Relaxed structures from a DFT study of these cases:
- a regular C-C bond with added 2 H near the interface of SiO2 on the polar faces of 4H-SiC (model 4)
- a regular C-C bond near the interface of SiO2 on the polar faces of 4H-SiC (model 4)

They can include metastable forms and reference structures, such as a clean host or a free molecule. Learned potentials proposed many of the starting structures, and made any amorphous part.

A periodic cell (C92H10O62Si118, charge +2), relaxed in r2SCAN:
282
Lattice="11.0972 0 0 -0.4268 11.089 0 -0.2095 -0.4619 25.8273" pbc="T T T"
C 8.885 4.122 0.644
C 10.214 9.214 0.559
C 1.645 0.393 0.71
C 9.738 1.123 0.72
C 6.714 1.916 0.69
C 0.761 3.329 0.712
C 7.175 9.964 0.682
C 4.179 10.666 0.741
C 3.769 2.574 0.83
C 5.922 4.715 0.811
C 2.946 5.533 0.781
C -0.044 6.279 0.763
C 8.046 7.031 0.791
C 5.07 7.736 0.825
C 2.181 8.561 0.763
Si 6.315 0.151 1.254
Si 0.351 1.607 1.344
Si 8.452 2.372 1.297
Si 10.594 4.569 1.341
Si 1.68 6.788 1.303
Si 9.769 7.519 1.31
Si 0.805 9.747 1.311
Si 8.919 10.459 1.255
Si 3.348 0.841 1.375
Si 2.479 3.817 1.355
Si 7.628 5.304 1.372
Si 4.645 6.006 1.361
Si 6.77 8.238 1.379
Si 5.445 3.056 1.516
Si 3.841 8.97 1.511
C 6.35 0.128 3.198
C 0.364 1.598 3.237
C 8.472 2.35 3.215
C 10.603 4.558 3.239
C 1.663 6.79 3.223
C 9.765 7.524 3.221
C 0.796 9.725 3.218
C 8.912 10.461 3.184
C 3.355 0.846 3.268
C 2.49 3.813 3.258
C 7.625 5.294 3.266
C 4.656 6.017 3.267
C 6.776 8.256 3.267
C 3.81 8.985 3.349
C 5.477 3.06 3.352
Si 9.75 1.104 3.837
Si -0.053 6.291 3.845
Si 10.184 9.239 3.846
Si 7.202 9.986 3.843
Si 1.642 0.362 3.863
Si 6.78 1.833 3.881
Si 3.759 2.573 3.907
Si 0.783 3.325 3.866
Si 8.904 4.062 3.87
Si 5.926 4.798 3.908
Si 2.932 5.542 3.861
Si 8.062 7.025 3.87
Si 5.086 7.742 3.91
Si 2.076 8.498 3.88
Si 4.229 10.726 3.891
C 9.751 1.103 5.746
C -0.058 6.283 5.747
C 10.182 9.242 5.748
C 1.645 0.364 5.76
C 6.78 1.837 5.779
C 3.775 2.577 5.789
C 0.786 3.321 5.76
C 8.905 4.056 5.767
C 5.925 4.799 5.79
C 2.93 5.542 5.757
C 8.055 7.019 5.767
C 5.074 7.753 5.791
C 2.072 8.501 5.77
C 7.2 9.984 5.752
C 4.223 10.723 5.78
Si 8.055 0.609 6.398
Si 5.07 1.351 6.407
Si 2.065 2.094 6.39
Si 10.181 2.823 6.391
Si 7.204 3.563 6.404
Si 4.21 4.308 6.387
Si 1.219 5.047 6.372
Si 9.334 5.784 6.381
Si 6.348 6.523 6.405
Si 3.357 7.266 6.388
Si 0.363 8.008 6.381
Si 8.476 8.749 6.379
Si 5.5 9.486 6.401
Si 2.507 10.228 6.388
Si 10.606 10.966 6.378
C -0.062 -0.117 8.284
C 8.052 0.61 8.309
C 5.071 1.346 8.312
C 2.069 2.102 8.288
C 10.181 2.822 8.309
C 7.204 3.563 8.314
C 4.213 4.302 8.279
C 1.22 5.046 8.271
C 9.328 5.782 8.286
C 6.335 6.522 8.302
C 3.357 7.264 8.287
C 0.361 8.009 8.287
C 8.471 8.747 8.286
C 5.497 9.486 8.313
C 2.507 10.229 8.29
Si 1.651 0.379 8.887
Si 9.752 1.095 8.931
Si 6.776 1.84 8.933
Si 3.784 2.581 8.888
Si 0.79 3.333 8.907
Si 8.913 4.061 8.925
Si 5.913 4.793 8.905
Si 2.932 5.53 8.877
Si -0.059 6.273 8.883
Si 8.041 7.016 8.89
Si 5.058 7.761 8.917
Si 2.079 8.499 8.891
Si 10.176 9.251 8.891
Si 7.205 9.978 8.931
Si 4.211 10.709 8.931
C 1.657 0.39 10.773
C 6.777 1.841 10.847
C 3.788 2.574 10.775
C 0.789 3.34 10.829
C 8.915 4.066 10.85
C 5.905 4.785 10.81
C 2.935 5.516 10.762
C -0.054 6.272 10.773
C 8.033 7.015 10.775
C 5.054 7.762 10.831
C 2.078 8.493 10.783
C 10.18 9.255 10.785
C 7.205 9.981 10.848
C 9.745 1.092 10.857
C 4.209 10.703 10.854
Si 9.757 7.514 11.337
Si 3.363 0.876 11.426
Si 0.364 1.601 11.403
Si 5.467 3.053 11.43
Si 2.526 3.791 11.4
Si 7.609 5.293 11.412
Si 4.62 6.027 11.395
Si 1.663 6.751 11.362
Si 6.774 8.256 11.433
Si 0.805 9.75 11.358
Si 6.348 0.116 11.478
Si 8.48 2.345 11.481
Si 10.617 4.588 11.475
Si 3.756 8.976 11.478
Si 8.909 10.444 11.511
C 1.698 6.695 13.22
C 9.75 7.507 13.165
C 0.844 9.797 13.209
C 0.35 1.608 13.294
C 2.637 3.67 13.328
C 7.566 5.277 13.322
C 4.601 6.023 13.302
C 6.78 8.251 13.339
C 6.343 0.119 13.389
C 3.396 1.028 13.356
C 8.462 2.36 13.417
C 5.309 3.004 13.376
C 10.644 4.609 13.529
C 3.735 8.973 13.473
C 8.916 10.416 13.571
C 3.771 2.565 13.793
Si 0.856 3.295 13.844
Si 5.821 4.761 13.823
Si 8.099 7.027 13.837
Si 1.674 0.402 13.856
Si 2.924 5.468 13.892
Si 5.092 7.718 13.92
Si 1.904 8.43 13.947
Si 9.764 1.108 13.992
Si 6.736 1.845 13.996
Si 8.856 4.105 14.034
Si 0.003 6.489 13.959
Si 10.346 9.106 13.955
Si 4.184 10.755 13.978
Si 7.128 9.946 14.086
H 3.758 2.569 14.889
C 0.382 8.021 15.175
O 1.499 0.409 15.524
O 2.806 5.37 15.55
O 8.411 6.984 15.46
O 5.388 7.466 15.541
O 10.045 1.255 15.642
O 6.928 1.945 15.633
O 5.593 4.856 15.597
O 4.211 10.693 15.623
O 0.923 2.983 15.653
O 8.573 4.346 15.666
O 6.728 9.894 15.719
Si 0.439 1.396 16.225
H 1.616 3.442 16.157
H 5.65 4.026 16.17
H 0.379 8.083 16.257
Si 8.472 5.75 16.506
Si 5.61 6.299 16.601
Si 5.406 10.25 16.634
Si 6.724 1.869 17.23
Si 2.879 5.559 17.162
O 7.036 5.997 17.317
O 5.54 3.012 17.439
O 9.79 5.73 17.412
O 1.416 6.124 17.537
O 4.289 6.316 17.523
O 6.138 0.43 17.588
O 0.583 1.449 17.788
O 4.869 9.194 17.757
O 3.185 4.126 17.875
O 7.991 2.041 18.216
Si -0.046 6.226 18.285
Si 4.474 3.443 18.634
O -0.393 7.77 18.607
O 10.515 10.389 19.165
Si 0.245 0.874 19.281
O 3.82 2.195 19.342
Si 4.59 9.585 19.333
O 3.931 -0.316 19.496
O 5.399 4.303 19.647
O 0.055 5.221 19.561
Si -0.014 8.952 19.657
O 1.591 8.977 19.74
O 10.111 1.79 19.804
Si 8.489 1.98 19.793
O 5.986 9.966 19.983
O 1.614 0.974 20.123
Si 3.236 0.958 20.186
O 2.254 6.446 20.21
O 4.041 8.314 20.172
O 7.926 3.401 20.369
Si 2.536 7.997 20.623
O 7.932 0.767 20.712
Si 1.094 5.44 20.777
Si 6.448 3.906 20.858
O 8.288 9.305 20.943
O -0.501 8.502 21.127
Si 7.071 10.34 21.089
O 1.832 4.143 21.407
O 5.812 2.609 21.564
O 3.665 1.132 21.735
O 8.575 6.768 21.719
O 6.539 5.17 21.844
Si 9.159 8.273 21.823
O 0.403 6.176 22.034
O 2.152 8.202 22.193
Si 4.597 2.186 22.527
O 6.541 10.073 22.593
Si 7.489 6.121 22.748
O 3.826 3.543 22.946
Si 2.464 4.373 22.914
Si 1.392 7.027 23.042
O 2.618 5.956 23.302
O 6.628 7.387 23.366
O 9.177 8.568 23.424
Si 6.237 8.951 23.738
O 5.225 1.546 23.876
O 8.228 5.178 23.876
O 4.63 9.04 23.941
O 7.663 2.553 24.044
O 2.969 -0.333 24.138
O 0.977 1.43 24.105
O 10.131 3.283 24.088
O 1.498 3.912 24.091
O -0.014 10.055 24.071
O 0.323 7.466 24.172
Si 10.375 8.684 24.527
Si 8.657 3.74 24.577
Si 1.47 0.008 24.681
Si 0.473 2.848 24.694
Si 6.285 2.279 24.867
Si 3.462 9.634 24.875
O 7.031 9.472 25.052
O 5.749 3.837 25.219
O 2.446 8.336 25.197
H 9.535 0.672 25.447
H 2.775 5.082 25.518
H -0.259 5.799 25.495
H 7.799 6.568 25.527
H 3.625 2.124 25.564
H 4.8 7.279 25.559

A periodic cell (C92H10O62Si118, charge +2), relaxed in r2SCAN:
282
Lattice="11.0972 0 0 -0.4268 11.089 0 -0.2095 -0.4619 25.8273" pbc="T T T"
C 8.887 4.118 0.646
C 10.214 9.211 0.557
C 1.646 0.39 0.71
C 9.74 1.12 0.72
C 6.716 1.914 0.692
C 0.763 3.325 0.714
C 7.176 9.961 0.68
C 4.181 10.662 0.74
C 3.771 2.571 0.831
C 5.924 4.713 0.813
C 2.948 5.53 0.782
C -0.042 6.276 0.763
C 8.047 7.028 0.791
C 5.071 7.733 0.826
C 2.182 8.557 0.763
Si 6.316 0.148 1.254
Si 0.352 1.604 1.344
Si 8.454 2.369 1.299
Si 10.596 4.566 1.342
Si 1.681 6.785 1.304
Si 9.771 7.516 1.309
Si 0.805 9.744 1.31
Si 8.92 10.456 1.254
Si 3.35 0.838 1.374
Si 2.481 3.814 1.355
Si 7.63 5.301 1.373
Si 4.646 6.003 1.362
Si 6.771 8.235 1.379
Si 5.447 3.053 1.517
Si 3.842 8.967 1.511
C 6.351 0.125 3.198
C 0.365 1.596 3.237
C 8.473 2.347 3.216
C 10.604 4.555 3.24
C 1.664 6.787 3.223
C 9.766 7.521 3.221
C 0.796 9.723 3.218
C 8.913 10.459 3.184
C 3.356 0.843 3.268
C 2.492 3.81 3.259
C 7.627 5.291 3.267
C 4.657 6.014 3.268
C 6.777 8.254 3.267
C 3.81 8.983 3.349
C 5.479 3.057 3.353
Si 9.752 1.101 3.837
Si -0.052 6.288 3.845
Si 10.185 9.236 3.846
Si 7.204 9.983 3.843
Si 1.643 0.359 3.863
Si 6.782 1.83 3.882
Si 3.76 2.571 3.908
Si 0.784 3.322 3.867
Si 8.906 4.059 3.871
Si 5.927 4.796 3.908
Si 2.933 5.54 3.862
Si 8.063 7.022 3.87
Si 5.087 7.74 3.91
Si 2.077 8.495 3.88
Si 4.23 10.723 3.89
C 9.752 1.1 5.747
C -0.057 6.281 5.748
C 10.183 9.24 5.748
C 1.646 0.362 5.76
C 6.781 1.835 5.779
C 3.776 2.575 5.789
C 0.786 3.318 5.761
C 8.906 4.053 5.768
C 5.927 4.797 5.79
C 2.93 5.54 5.758
C 8.056 7.017 5.767
C 5.075 7.751 5.791
C 2.072 8.499 5.77
C 7.201 9.982 5.752
C 4.223 10.721 5.78
Si 8.056 0.607 6.399
Si 5.071 1.349 6.407
Si 2.065 2.092 6.39
Si 10.181 2.821 6.392
Si 7.206 3.561 6.405
Si 4.21 4.306 6.386
Si 1.22 5.045 6.373
Si 9.334 5.781 6.382
Si 6.349 6.521 6.405
Si 3.358 7.263 6.388
Si 0.363 8.006 6.382
Si 8.477 8.747 6.38
Si 5.501 9.484 6.399
Si 2.507 10.226 6.387
Si 10.607 10.964 6.378
C -0.062 -0.119 8.285
C 8.053 0.608 8.31
C 5.072 1.345 8.313
C 2.07 2.1 8.289
C 10.182 2.819 8.31
C 7.206 3.561 8.315
C 4.214 4.302 8.277
C 1.22 5.044 8.272
C 9.328 5.779 8.287
C 6.336 6.52 8.301
C 3.357 7.262 8.287
C 0.361 8.007 8.288
C 8.472 8.745 8.287
C 5.498 9.483 8.312
C 2.507 10.227 8.29
Si 1.651 0.378 8.886
Si 9.752 1.094 8.932
Si 6.778 1.839 8.934
Si 3.785 2.582 8.887
Si 0.789 3.332 8.912
Si 8.914 4.059 8.929
Si 5.915 4.791 8.905
Si 2.932 5.527 8.878
Si -0.06 6.269 8.885
Si 8.041 7.014 8.891
Si 5.059 7.759 8.915
Si 2.079 8.497 8.889
Si 10.176 9.248 8.892
Si 7.206 9.976 8.931
Si 4.213 10.707 8.927
C 1.657 0.389 10.776
C 6.778 1.841 10.849
C 3.788 2.578 10.773
C 0.788 3.339 10.83
C 5.907 4.784 10.807
C 2.935 5.513 10.761
C -0.056 6.269 10.773
C 8.033 7.013 10.776
C 5.054 7.761 10.828
C 2.077 8.492 10.783
C 10.179 9.253 10.787
C 9.745 1.09 10.861
C 8.917 4.064 10.853
C 7.204 9.979 10.85
C 4.211 10.701 10.85
Si 9.756 7.509 11.338
Si 3.371 0.879 11.407
Si 0.361 1.607 11.407
Si 5.468 3.054 11.43
Si 2.52 3.789 11.413
Si 7.61 5.29 11.413
Si 4.62 6.024 11.392
Si 1.662 6.746 11.359
Si 6.773 8.253 11.434
Si 0.803 9.745 11.352
Si 6.348 0.116 11.475
Si 8.483 2.344 11.487
Si 10.62 4.584 11.491
Si 3.757 8.972 11.473
Si 8.907 10.443 11.513
C 1.697 6.693 13.213
C 9.748 7.506 13.166
C 0.843 9.795 13.216
C 3.404 1.034 13.344
C 0.352 1.609 13.302
C 2.633 3.67 13.33
C 7.566 5.275 13.322
C 4.602 6.023 13.292
C 6.777 8.248 13.341
C 6.336 0.121 13.391
C 8.469 2.354 13.427
C 5.311 3.006 13.373
C 10.645 4.607 13.525
C 3.735 8.971 13.471
C 8.909 10.41 13.577
Si 1.681 0.418 13.744
C 3.771 2.577 13.79
Si 5.82 4.763 13.823
Si 8.097 7.023 13.84
Si 2.926 5.465 13.892
Si 5.09 7.709 13.922
Si 1.905 8.416 13.944
Si 9.772 1.096 14.004
Si 6.738 1.849 13.997
Si 0.861 3.301 13.96
Si 8.862 4.108 14.037
Si 0.001 6.479 13.953
Si 10.336 9.1 13.961
Si 4.18 10.751 13.961
Si 7.115 9.943 14.085
H 3.751 2.579 14.885
C 0.382 8.021 15.174
O 2.843 5.44 15.534
O 8.41 6.981 15.462
O 5.377 7.461 15.543
O 1.551 0.481 15.553
O 6.922 1.936 15.635
O 0.897 3.045 15.626
O 5.589 4.85 15.59
O 4.131 10.708 15.627
O 10.082 1.183 15.654
O 8.564 4.343 15.668
O 6.667 9.901 15.71
H 2.341 0.223 16.063
Si 0.411 1.636 16.24
H 5.644 4.022 16.165
H 0.375 8.06 16.257
Si 8.457 5.746 16.51
Si 5.584 6.288 16.604
Si 5.356 10.257 16.632
Si 2.857 5.516 17.146
Si 6.709 1.869 17.231
O 7.018 5.995 17.312
O 5.547 3.025 17.445
O 9.767 5.724 17.426
O 1.405 6.108 17.53
O 4.27 6.296 17.526
O 6.082 0.442 17.576
O 0.629 1.449 17.785
O 4.823 9.202 17.752
O 3.189 4.119 17.903
O 7.982 2.007 18.214
Si -0.05 6.207 18.278
Si 4.477 3.452 18.644
O -0.392 7.759 18.599
O -0.563 10.387 19.147
Si 0.255 0.874 19.271
Si 4.575 9.585 19.337
O 3.849 2.185 19.351
O 3.91 -0.321 19.494
O 0.049 5.214 19.564
Si -0.013 8.942 19.645
O 5.408 4.301 19.661
O 1.593 8.963 19.73
O 10.113 1.782 19.779
Si 8.489 1.963 19.788
O 5.977 9.98 19.967
O 1.617 0.981 20.127
Si 3.239 0.963 20.195
O 2.256 6.436 20.214
O 4.042 8.314 20.184
O 7.93 3.384 20.363
Si 2.534 7.986 20.623
O 7.947 0.752 20.715
Si 1.092 5.432 20.776
Si 6.457 3.895 20.864
O 8.273 9.28 20.927
O -0.505 8.506 21.118
Si 7.067 10.327 21.08
O 1.829 4.136 21.41
O 5.823 2.597 21.572
O 3.669 1.128 21.743
O 8.584 6.757 21.723
Si 9.159 8.266 21.816
O 6.553 5.154 21.854
O 0.4 6.172 22.031
O 2.146 8.199 22.19
Si 4.602 2.183 22.532
O 6.536 10.059 22.584
Si 7.497 6.113 22.753
O 3.831 3.543 22.942
Si 2.466 4.37 22.913
Si 1.389 7.022 23.039
O 2.617 5.954 23.3
O 6.633 7.379 23.367
O 9.178 8.572 23.415
Si 6.238 8.943 23.735
O 5.225 1.544 23.882
O 8.237 5.175 23.884
O 4.632 9.031 23.942
O 7.666 2.55 24.046
O 2.972 -0.338 24.137
O 0.983 1.427 24.106
O 10.136 3.277 24.09
O 1.504 3.908 24.093
O -0.013 10.054 24.071
O 0.321 7.463 24.169
Si 10.373 8.683 24.523
Si 8.662 3.735 24.581
Si 1.473 0.004 24.681
Si 0.478 2.845 24.695
Si 6.288 2.277 24.87
Si 3.463 9.628 24.875
O 7.032 9.469 25.049
O 5.751 3.835 25.221
O 2.446 8.332 25.197
H 9.536 0.67 25.447
H 2.776 5.078 25.519
H -0.257 5.796 25.496
H 7.799 6.565 25.528
H 3.627 2.122 25.565
H 4.801 7.275 25.56

A periodic cell (C92H10O62Si118, charge +2), relaxed in r2SCAN:
282
Lattice="11.0972 0 0 -0.4268 11.089 0 -0.2095 -0.4619 25.8273" pbc="T T T"
C 8.888 4.122 0.644
C 10.214 9.215 0.558
C 1.647 0.393 0.709
C 9.741 1.124 0.719
C 6.718 1.918 0.69
C 0.764 3.329 0.711
C 7.178 9.965 0.685
C 4.183 10.666 0.739
C 3.772 2.575 0.829
C 5.925 4.717 0.809
C 2.95 5.535 0.778
C -0.041 6.279 0.764
C 8.049 7.033 0.791
C 5.074 7.738 0.824
C 2.184 8.561 0.763
Si 6.318 0.153 1.253
Si 0.354 1.608 1.342
Si 8.456 2.373 1.296
Si 10.597 4.57 1.34
Si 1.683 6.789 1.302
Si 9.772 7.52 1.308
Si 0.807 9.748 1.308
Si 8.922 10.461 1.255
Si 3.351 0.843 1.371
Si 2.482 3.818 1.351
Si 7.631 5.305 1.369
Si 4.648 6.007 1.358
Si 6.774 8.239 1.379
Si 5.449 3.058 1.514
Si 3.845 8.972 1.51
C 6.354 0.131 3.197
C 0.369 1.601 3.236
C 8.477 2.352 3.214
C 10.608 4.56 3.238
C 1.668 6.793 3.221
C 9.77 7.526 3.22
C 0.8 9.728 3.216
C 8.917 10.464 3.184
C 3.36 0.849 3.266
C 2.495 3.815 3.256
C 7.63 5.296 3.264
C 4.661 6.02 3.265
C 6.781 8.259 3.267
C 3.815 8.988 3.348
C 5.483 3.062 3.351
Si 9.756 1.107 3.835
Si -0.047 6.293 3.842
Si 10.189 9.242 3.844
Si 7.208 9.988 3.841
Si 1.647 0.365 3.86
Si 6.786 1.836 3.879
Si 3.764 2.576 3.904
Si 0.789 3.327 3.863
Si 8.909 4.065 3.868
Si 5.931 4.801 3.905
Si 2.938 5.545 3.858
Si 8.067 7.027 3.868
Si 5.091 7.745 3.908
Si 2.081 8.501 3.877
Si 4.234 10.729 3.888
C 9.758 1.107 5.745
C -0.051 6.287 5.745
C 10.189 9.246 5.746
C 7.207 9.988 5.75
C 1.652 0.369 5.758
C 6.787 1.841 5.777
C 3.782 2.581 5.786
C 0.793 3.325 5.757
C 8.912 4.06 5.765
C 5.932 4.803 5.787
C 2.936 5.546 5.755
C 8.062 7.023 5.764
C 5.081 7.758 5.789
C 2.078 8.505 5.768
C 4.229 10.727 5.778
Si 8.062 0.613 6.395
Si 5.077 1.356 6.404
Si 2.072 2.099 6.387
Si 10.188 2.828 6.388
Si 7.212 3.568 6.402
Si 4.217 4.312 6.384
Si 1.226 5.051 6.369
Si 9.341 5.787 6.379
Si 6.355 6.527 6.402
Si 3.364 7.269 6.384
Si 0.37 8.012 6.378
Si 8.483 8.753 6.376
Si 5.507 9.491 6.396
Si 2.514 10.232 6.383
Si 10.613 10.97 6.374
C -0.054 -0.112 8.283
C 8.06 0.615 8.306
C 5.08 1.353 8.311
C 2.078 2.108 8.286
C 10.19 2.827 8.305
C 7.214 3.569 8.312
C 4.222 4.308 8.275
C 1.229 5.051 8.267
C 9.336 5.786 8.283
C 6.344 6.528 8.297
C 3.365 7.269 8.283
C 0.37 8.013 8.285
C 8.48 8.752 8.283
C 5.505 9.492 8.31
C 2.516 10.235 8.289
Si 1.66 0.387 8.88
Si 9.76 1.103 8.926
Si 6.786 1.849 8.931
Si 3.794 2.59 8.885
Si 0.798 3.34 8.907
Si 8.923 4.066 8.927
Si 5.923 4.798 8.905
Si 2.94 5.534 8.875
Si -0.051 6.275 8.881
Si 8.05 7.02 8.887
Si 5.067 7.766 8.91
Si 2.088 8.503 8.883
Si 10.185 9.255 8.884
Si 7.214 9.984 8.925
Si 4.222 10.716 8.922
C 1.666 0.398 10.774
C 6.787 1.852 10.846
C 3.8 2.586 10.773
C 0.799 3.348 10.824
C 8.929 4.072 10.848
C 5.916 4.793 10.801
C 2.945 5.522 10.756
C -0.045 6.276 10.77
C 8.044 7.019 10.769
C 5.064 7.77 10.821
C 2.09 8.5 10.78
C 10.19 9.26 10.78
C 7.215 9.986 10.846
C 9.753 1.1 10.854
C 4.221 10.712 10.856
Si 9.765 7.515 11.33
Si 0.813 9.752 11.34
Si 3.376 0.893 11.4
Si 0.367 1.619 11.398
Si 5.48 3.071 11.441
Si 2.532 3.799 11.409
Si 7.617 5.295 11.417
Si 4.633 6.032 11.396
Si 1.673 6.753 11.355
Si 6.783 8.254 11.427
Si 6.367 0.13 11.464
Si 8.49 2.357 11.485
Si 10.632 4.591 11.489
Si 3.771 8.976 11.463
Si 8.92 10.454 11.498
C 1.711 6.708 13.211
C 9.761 7.514 13.16
C 0.851 9.798 13.203
C 0.356 1.62 13.291
C 2.648 3.678 13.321
C 7.58 5.28 13.309
C 4.612 6.039 13.277
C 6.79 8.247 13.331
C 6.359 0.131 13.395
C 3.407 1.046 13.371
C 8.473 2.367 13.424
C 5.323 3.022 13.369
C 10.667 4.613 13.531
C 3.75 8.987 13.485
C 8.926 10.424 13.557
Si 1.668 0.42 13.732
C 3.792 2.603 13.795
Si 8.109 7.013 13.837
Si 5.826 4.786 13.906
Si 2.949 5.474 13.889
Si 0.015 6.488 13.943
Si 5.109 7.703 13.947
Si 1.917 8.425 13.936
Si 10.338 9.106 13.939
Si 4.204 10.764 13.859
Si 9.769 1.116 13.993
Si 6.742 1.881 14.017
Si 0.886 3.302 13.955
Si 8.87 4.124 14.038
Si 7.149 9.933 14.044
H 3.775 2.63 14.889
C 0.397 8.063 15.176
O 8.44 6.978 15.45
O 5.65 4.898 15.536
O 2.811 5.434 15.518
O 1.492 0.39 15.575
O 0.964 2.976 15.613
O 5.372 7.51 15.568
O 10.048 1.208 15.651
O 6.92 1.901 15.651
O 8.602 4.342 15.664
O 6.741 9.856 15.686
O 4.244 10.716 15.675
H 0.902 10.582 15.922
H 3.996 0.133 16.154
Si 0.385 1.622 16.249
H 0.375 8.041 16.261
Si 8.455 5.742 16.512
Si 5.603 6.199 16.527
Si 5.559 10.168 16.725
Si 2.885 5.502 17.133
Si 6.731 1.882 17.255
O 7.038 6.019 17.309
O 9.787 5.733 17.409
O 1.428 6.107 17.528
O 4.293 6.274 17.484
O 6.253 0.374 17.601
O 5.485 2.845 17.568
O 0.588 1.425 17.794
O 4.865 9.182 17.792
O 3.179 4.106 17.896
O 8.026 2.05 18.214
Si -0.031 6.209 18.26
O -0.361 7.771 18.57
Si 4.449 3.436 18.669
O 10.495 10.379 19.14
Si 0.229 0.863 19.292
O 3.918 -0.268 19.424
Si 4.567 9.61 19.372
O 3.725 2.268 19.468
O 0.044 5.232 19.562
Si -0.027 8.942 19.639
O 5.386 4.312 19.669
O 10.115 1.796 19.815
Si 8.491 1.991 19.798
O 1.578 9.006 19.755
O 5.959 10.004 20.012
O 1.586 0.925 20.156
Si 3.209 0.962 20.216
O 2.234 6.468 20.225
O 4.013 8.36 20.222
O 7.914 3.398 20.383
Si 2.505 8.012 20.646
O 7.949 0.766 20.714
Si 1.08 5.447 20.777
Si 6.429 3.898 20.866
O 8.264 9.289 20.936
O 10.572 8.479 21.099
Si 7.072 10.35 21.103
O 1.818 4.147 21.403
O 5.802 2.586 21.565
O 8.557 6.753 21.716
O 3.678 1.056 21.762
Si 9.144 8.257 21.812
O 6.524 5.146 21.876
O 0.389 6.171 22.045
O 2.122 8.211 22.214
Si 4.591 2.154 22.527
O 6.551 10.08 22.608
Si 7.479 6.11 22.755
O 3.8 3.504 22.935
Si 2.456 4.365 22.905
Si 1.383 7.015 23.052
O 2.619 5.95 23.294
O 6.627 7.385 23.371
O 9.182 8.561 23.412
Si 6.241 8.949 23.743
O 5.225 1.536 23.884
O 8.232 5.179 23.885
O 4.633 9.041 23.94
O 7.663 2.553 24.044
O 2.968 -0.336 24.14
O 0.981 1.43 24.104
O 10.13 3.275 24.088
O 1.491 3.918 24.09
O -0.015 10.053 24.07
O 0.321 7.458 24.187
Si 10.372 8.681 24.523
Si 8.658 3.738 24.578
Si 1.469 0.006 24.68
Si 0.474 2.847 24.693
Si 6.286 2.278 24.866
Si 3.463 9.632 24.875
O 7.038 9.467 25.056
O 5.748 3.837 25.217
O 2.451 8.332 25.197
H 9.538 0.673 25.446
H 2.777 5.083 25.515
H -0.257 5.799 25.496
H 7.802 6.572 25.527
H 3.628 2.126 25.562
H 4.806 7.281 25.559
